First-principles data

1. In1 N2 Sc1 (Pm, no. 6): PBE (remark: doubtful: it includes the strain energy of another functional's geometry) E_form -0.8 eV/atom
2. LuGaAl2O6 (R3): PBE E_form -2.8 eV/atom
3. Al1 As5 Ga5 P1 (P3m1, no. 156): MACE-MPA-0 (machine-learned potential) E_form -0.4 eV/atom
4. Al2 Ga1 In1 N4 (P3m1, no. 156): LDA (remark: doubtful: it includes the strain energy of another functional's geometry) E_form -1.1 eV/atom
5. Ta4AlTe4Se4 (F-43m): PBE E_form -0.6 eV/atom
6. Li2 P3 (C2/m, no. 12): PBE+D3(BJ) E_form -0.4 eV/atom
7. Mo3Ge2Si4 (Fmm2): r2SCAN E_form -0.3 eV/atom
8. As2 Ca1 Mn2 O10 (Fddd, no. 70): PBE+U E_form -1.9 eV/atom